First-principles data

formula  space group  theory  theoretical band gap [eV]
monoclinic Tl2Sc2SnSe6  C2/m, no. 12  HSE06  0.61